Calculated properties

[DFT-PBEsol] ordered Ag2Sb0.75As0.25 (P4mm): D_calc = 9.156 g cm⁻³, avg. NN distance rNN = 2.763 Å, a-axis lattice constant = 4.207 Å, cell parameter along the c axis = 13.36 Å, first-shell ⟨d⟩ at the Ag site = 2.910 Å